crystal & functional & remark & shortest bond from adsorbate Ru to surface Al [Å] & shortest bond from adsorbate Ru to surface Ru [Å] & shortest bond from adsorbate C to surface Ru [Å] & shortest bond from adsorbate C to surface Al [Å] & shortest bond from adsorbate O to surface Ru [Å] & Ru-C bond length within the adsorbate [Å] \\
\hline
Ru(CO) adsorbed on Al/Ru-terminated RuAl(110) & rev-vdW-DF2 & some starts fell apart, so it may be short-lived & 2.44 & 2.54 & 2.02 & 2.30 & 2.28 & 1.98 \\